First-principles data

PET-OMat-S (machine-learned potential) predicts that the (110) HfZr₂CN₂ surface (I4/mmm) (11.4 Å slab) has a specific surface energy of 1.30 J/m².
DFT (r2SCAN) predicts that In₃PAs₂ (Pm) has a modulus of rigidity (Hill average) of 30.62 GPa, a Hill-averaged Young's modulus of 78.75 GPa, a Poisson's ratio (Hill) of 0.286, an empirically predicted hardness HV of 4.624 GPa, a speed of sound (longitudinal, polycrystalline) of 4.398 km/s and a speed of sound (shear waves, polycrystal) of 2.408 km/s.
DFT-PBEsol predicts that a neutral helium interstitial in Mg₁₄InBi (P-6m2) (pure-element reservoirs, 48-atom supercell) has a formation energy E_f of 1.67 eV.
DFT (r2SCAN) gives the (110) Ca₂YZn₃ surface (P4/mmm) (10.1 Å slab) a mean NN distance of 2.979 Å, a separation of the film's two opposite outermost atomic planes of 7.996 Å and a minimum nearest-neighbour distance of 2.908 Å.
MACE-MPA-0 (machine-learned potential) predicts that the (101) ordered Ti₂Ge₀.₅Si₀.₅ surface (P4/mcc) (9.6 Å slab) has a specific surface energy of 1.82 J/m².
DFT-PBEsol predicts that V2MnCo9 (P4/mmm) has a formation enthalpy of -0.13 eV atom⁻¹.
DFT (r2SCAN) predicts that a neutral Hg-on-Cd antisite (site 2 of 2) in Cd2HgZn3S6 (Pm) (24-atom cell, from the pure elements) has a formation energy E_f of 1.19 eV.
hybrid DFT (HSE06) gives the (100) surface of TaV2Co5 (I4/mmm) (3.6 Å film) a N(E) within ~0.2 eV of EF of 0.682 states/eV per atom.
hybrid DFT (HSE06) gives the (100) CaAu₂GaAl surface (P4/nmm) (4.3 Å slab) (remark: doubtful) a N(E) within ~0.2 eV of EF of 0.413 states/eV per atom.
OFR2 gives a neutral oxygen self-interstitial in KLi₆IrO₆ (R-3m) (pure-element reservoirs, 28-atom supercell) (remark: doubtful: it includes the strain energy of another functional's geometry) a formation energy E_f of 0.71 eV.
PET-OMAD-S (machine-learned potential) gives Pt4Ag2Se7S (C2) (close pair) a pair interaction energy (negative = attractive) of -0.032 eV.
vdW-DF-cx predicts that the (001) Na₄UO₅ surface (I4/m) (9.2 Å slab) has a valence band maximum below the vacuum level of 4.10 eV.
r2SCAN+SOC gives Sn substituting for Al (site 1 of 2) in Al4Hf2ZrC6 (R-3m) (1 in 16) (remark: doubtful: it includes the strain energy of another functional's geometry) a substitutional energy of 2.17 eV.
DFT (r2SCAN) predicts that Ga2Se2Te (I41md) has a formation enthalpy of -0.62 eV atom⁻¹.
r2SCAN+rVV10 predicts that iridium replacing cobalt in ZrTaCo₄ (F-43m) (site fraction 1/16) has a substitutional energy of -0.93 eV.
AM05 gives the (110) ZrTaC surface (C2/m) (12.1 Å slab) (remark: doubtful: it includes the strain energy of another functional's geometry) a specific surface energy of 2.98 J/m².
hybrid DFT (HSE06) gives the (100) AgCu₂PSe₄ surface (I-42m) (8.6 Å slab) a theoretical bandgap of 1.57 eV.
EV93 gives Li substituting for Ag in PtAgCu2 (P4/mmm) (1 in 8) a N(E) within ~0.4 eV of EF of 0.406 states/eV per atom.
DFT (r2SCAN) gives a slab model of the (001) surface of Ta₂Pt₄Ni₃ (thickness t ≈ 8 Å (ordered-cell indices), Ru substitution at the outermost Ni sites) a work function Φ of 4.45 eV.
hybrid DFT (HSE06) gives a neutral palladium self-interstitial in potassium hexafluoropalladate(IV) (P-3m1) (27-atom host supercell) (remark: doubtful) a theoretical maximum bandgap in the neighbourhood of the Fermi energy of 1.760 eV.
DFT (LDA) predicts that cobalt replacing copper in LaCu₂Al₃ (P6/mmm) (site fraction 1/18) (remark: doubtful: it includes the strain energy of another functional's geometry) has a substitutional energy of -0.12 eV.
DFT-PBEsol gives neutral antisite antimony on the nickel sublattice in C1b NiMnSb (24-atom host supercell) (remark: doubtful: two programs disagree under PBEsol) a total spin moment per cell of 33.23 μ_B.
r2SCAN+SOC gives palladium replacing platinum (site 1 of 3) in Ba₂Pt₄Ga₃Sb (C222) (site fraction 1/12) a N(E) within ~0.4 eV of EF of 0.404 states/eV per atom.
r2SCAN+rVV10 gives Heusler FeCo₂Ge (Fm-3m) (remark: doubtful) a spin polarization near the Fermi level of 25.60 %.